[r²SCAN+rVV10] CoCp(CO)2 adsorbed on hydroxylated hexagonal La2O3(0001), with 10.0 OH per nm², coverage 0.83 per nm², intact (remark: one of several forms of this termination; the surface is metastable, as it has a lower form; a bond of the surface opens): shortest C-La bond length between adsorbate and surface = 3.09 Å, shortest O-La bond length between adsorbate and surface = 2.55 Å, shortest C-O bond length between adsorbate and surface = 1.27 Å, shortest O-H···O hydrogen bond length, from surface H to acceptor O = 2.23 Å, largest change in carbon-oxygen bond length on adsorption = 0.185 Å, largest change in cobalt-carbon bond length on adsorption = 0.153 Å